K2Li2SnTe4 [Fmm2] by r²SCAN+rVV10 => E_hull 7 meV per atom, cohesive energy per atom 3.01 eV atom⁻¹, mass density 4.26 g/cc, ΔEf with SOC -0.940 eV atom⁻¹
UEuO4 [R-3m] by r2SCAN => volume 13.3 Å³/atom
Gd2CF2 [P-3m1] by r2SCAN => elastic constant C11 212 GPa, elastic constant C12 79.9 GPa, elastic constant C13 78.5 GPa, elastic constant C33 178 GPa, elastic constant C44 77.4 GPa, elastic constant C14 7.1 GPa
Ca2Mg3Ga [R-3m] by r2SCAN => 400–700 nm absorption cross section per volume of a sphere in water in the small-particle limit 29 μm²/μm³, 700–1350 nm absorption cross section per volume of a sphere in water in the small-particle limit 3.7 μm²/μm³
LaYCo2Ga2 [P-3m1] by r2SCAN => net magnetization 0.00 μB per atom
PtNb2Te6 [C2/m] by r²SCAN+rVV10 => DOS(EF) 0.21 per eV per atom
Sc3Ge2 [R-3] by r2SCAN => 400–700 nm absorption cross section per volume of a sphere in water in the small-particle limit 17 μm²/μm³, 700–1350 nm absorption cross section per volume of a sphere in water in the small-particle limit 5.1 μm²/μm³
dinickel germanide [P-1] by r2SCAN => reflectivity (450 nm) 45 %, reflectivity (550 nm) 51 %, reflectivity (633 nm) 55 %, reflectivity (650 nm) 56 %